Ag2NpI8 (space group C2/m)
functional: r²SCAN+rVV10
calculated band gap: 1.0 eV

monoclinic As1 Fe1 P1 (space group P2/m, monoclinic)
functional: HSE06 hybrid DFT
calculated band gap: 1.2 eV

cubic Ni3 Te4 (space group Fd-3m, cubic)
functional: HSE06 hybrid DFT
calculated band gap: 0.0 eV

Ba3PoSe2 (space group P-3m1)
functional: HSE06 hybrid DFT
calculated band gap: 2.1 eV

monoclinic La4 N2 Se1 Te2 (space group C2/m, monoclinic)
functional: HSE06 hybrid DFT
calculated band gap: 1.3 eV

LiTlBi2O6 (space group R3)
functional: HSE06 hybrid DFT
calculated band gap: 1.7 eV

orthorhombic Cl5 Na1 Rb2 Zn1 (space group Cmc21, orthorhombic)
functional: HSE06 hybrid DFT
calculated band gap: 4.7 eV

monoclinic K2 La1 O12 Pu3 (space group C2/m, monoclinic)
functional: r²SCAN+U
calculated band gap: 1.2 eV